Simulation summary

DFT (PBEsol) gives the (111) surface plane of NiAs2 (Fm-3m) (6.7 Å film) (remark: doubtful) a density of states N(E) averaged over approximately EF ± 0.2 eV of 0.315 states/eV per atom.

PBE+D3(BJ) predicts that a two-dimensional (2D) nanosheet of NbS2 (P63/mmc) (1 layer) has a cleavage energy Ecl of 0.59 J/m^2.